According to r2SCAN, FeAlSi (Fdd2) (elements: Al and Fe) has an energy cost of the most favourable interchange of one aluminum atom and one iron atom of 2.20 eV.